DFT-r2SCAN predicts that a (100)-oriented ordered Ba0.25Sr0.75Ag surface (space group Pm) has an E_surf of 0.5 J m-2.
DFT-r2SCAN gives a (111)-oriented Ho3Tl5 surface (space group Cmcm) an E_surf of 0.8 J m-2.
r2SCAN+rVV10 predicts that a (010)-oriented CsAsSe3 surface (space group P21) (remark: may be polar) has an E_surf of 0.3 J m-2.
r2SCAN+rVV10 gives a (211)-oriented AgAlSnSe4 surface (space group I-4) an E_surf of 0.6 J m-2.
r2SCAN+rVV10 predicts that a (20-1)-oriented GaAl2Te3 surface (space group C2/m) has an E_surf of 0.1 J m-2.
RPBE gives the (010) surface of BiGa2Te3 (space group Immm) an E_surf of 0.1 J m-2.
r2SCAN+rVV10 predicts that a (100)-oriented Tl2ZnGeTe4 surface (space group I-42m) has an E_surf of 0.3 J m-2.
DFT-r2SCAN gives a (22-1)-oriented Zn3Ta2O8 surface (space group C2/c) an E_surf of 0.9 J m-2.
DFT-r2SCAN gives a (001)-oriented tetragonal WSi2 surface (space group I4/mmm) an E_surf of 2.7 J m-2.
DFT-r2SCAN gives the (110) surface of Gd3LuTa12O36 (space group Cm) (remark: may be polar) an E_surf of 1.6 J m-2.
DFT-PBEsol predicts that the (010) surface of Ta5Au (space group Cmmm) has an E_surf of 2.3 J m-2.
DFT-r2SCAN gives a (11-23)-oriented La2Rh3Cu surface (space group R-3m) an E_surf of 1.3 J m-2.